Calculated properties

HSE06 predicts that Zn substituting for Al (3-fold site) in Ga2AlN2As [P3m1] (1 in 6) has a DOS within ~0.4 eV of E$_F$ of 0.061 states/eV per atom.

PBEsol gives MgZn$_5$Se$_4$Te$_2$ [P31m] a frequency of the lowest Γ-point optical mode (negative values denote imaginary frequencies) of 46.78 cm-1.

HSE06 predicts that Hf substituting for Ta in ZnTa2O6 [P42/mnm] (1 in 8) has a calculated widest DOS gap near the Fermi level E$_F$ of 4.396 eV and a calculated energy gap between occupied and unoccupied states of 0.000 eV. In the lab, undoped ZnTa2O6 (Pbcn) shows a band gap of 4.36 eV.

optB86b-vdW gives a (10$\bar{1}$0)-oriented surface of Fe$_3$As [P6$_3$/mmc] (film 8.7 angstroms in thickness) an E$_{vac}$ − E$_F$ of 4.7 eV.

LDA predicts that the point defect Ga$_{\mathrm{Al}}$ (next to 8 Ni) in Ni$_3$CuAl$_4$ [Pmmm] (1-in-16 replacement) has a DOS within ~0.4 eV of E$_F$ of 0.333 states/eV per atom.

r2SCAN gives the point defect Va$_{\mathrm{Au}}^{0}$ (4-fold site) in Au$_4$GeP$_{10}$ [R3m] (cell size N$_{atoms}$ = 30) a DOS within ~0.4 eV of E$_F$ of 0.180 states/eV per atom.

v2-sregTM gives the (010) surface of Ti3V2C5 [C2/m] (4.2 Å film) a DOS within ~0.2 eV of E$_F$ of 0.469 states/eV per atom.

MS0 predicts that La$_3$PdGa$_3$Ge$_2$ [P$\bar{6}$2m] has a DOS within ~0.2 eV of E$_F$ of 0.391 states/eV per atom.

WC predicts that the point defect Va$_{\mathrm{Sc}}^{0}$ (site 2 of 6) in YSc$_6$GaN$_8$ [Pmm2] (32-atom simulation cell, with respect to the elemental phases) (remark: doubtful: it includes the strain energy of another functional's geometry) has a defect formation enthalpy ΔH$_f$ of 9.6 eV.

r2SCAN+SOC predicts that a (110)-oriented surface of ScHfIrPd [F$\bar{4}$3m] (film 6.9 angstroms in thickness) has an E$_{vac}$ − E$_F$ of 4.0 eV.

PBEsol predicts that Ti$_5$Al [Cmmm] has a θ$_D$ from the mean sound velocity of 437.1 K.

PBEsol predicts that Ca$_2$IrO$_4$ [Cmmm] has a bulk modulus of 108 GPa.

PBEsol predicts that Bi_Ge in Cu2GeS2Te2Zn [Fmm2] (1 of 4 replaced) has a substitution energy of 0.5 eV.

HSE06 gives the point defect O$_{\mathrm{S}}$ (next to 1 Cd and 3 Mo) in Chevrel-type Mo$_6$CdS$_8$ (1-in-16 replacement) a DOS within ~0.4 eV of E$_F$ of 0.463 states/eV per atom.

MS0 predicts that VPdTe$_4$ [Cm] (remark: doubtful: it includes the strain energy of another functional's geometry) has an enthalpy of formation of -0.4 eV atom⁻¹.

r2SCAN gives the point defect Bi$_{\mathrm{Y}}$ in Y$_2$HfN$_3$ [I4/mmm] (1-in-10 replacement) a substitution energy of 6.4 eV.

r2SCAN gives the point defect Zn$_{\mathrm{Ga}}$ (site 5 of 8) in Ga$_8$P$_2$As$_5$Sb [Pm] (1-in-16 replacement) an a-axis lattice constant of 6.952 Å, a unit-cell parameter b of 3.953 Å, a lattice parameter c of 13.23 Å, a mean dopant–neighbour distance over the 4 closest atoms of 2.425 Å and a ΔV/V (per-atom volumes) of -0.398 %.

r2SCAN gives the point defect Na$_{\mathrm{Zn}}$ in cubic spinel ZnGa$_2$O$_4$ (1-in-8 replacement) a substitution energy of 2.4 eV.

LDA gives SbAsN$_2$O$_2$ [P1] (remark: doubtful: it relaxed to a cell whose proportions differ from the given one's by over 8%) a hole effective mass (harmonic mean over directions) of 1.924 m_0.

r2SCAN+SOC predicts that a nanosheet of Ta$_2$S has an E$_{vac}$ − E$_F$ of 3.8 eV.

HSE06 gives BiSO [I4/mmm] a calculated energy band gap of 1.1 eV.

r2SCAN predicts that Ba$_2$SrLu$_4$O$_9$ [R3] has a CBM effective mass of 0.45 m_0.

HSE06 gives a (010)-oriented surface of Tl$_4$InI$_5$ [Immm] (film 10.3 angstroms in thickness) an ionization potential of 5.5 eV.

PET-OMat-S (machine-learned potential) predicts that Mo$_3$WSi$_4$Ge$_4$ [Immm] has a G$_{VRH}$ of 139.9 GPa, a Hill-averaged Young's modulus of 332.9 GPa, a highest zone-center phonon frequency of the computed cell of 363.9 cm-1, an energy relative to the composition-weighted average of MoSiGe and WSiGe in their Cmmm forms of 0.651 meV per atom, a ν$_{VRH}$ of 0.190 and a longitudinal sound velocity v$_l$ (polycrystalline) of 6.611 km/s.